Formula, Symmetry, System, Functional, Remark, Migration barrier for diffusion along [100] (without zero-point energy) [eV], Migration barrier for diffusion along [100] (with zero-point energy from r2SCAN) [eV]
ZrSi₂, Cmcm, "Cl interstitial migration, at rest Cl takes a site of Si and pushes that atom out", PBEsol on rescaled r2SCAN geometries, not checked against measurements; reaching this path from the most stable site may cost more, 1.19, 1.18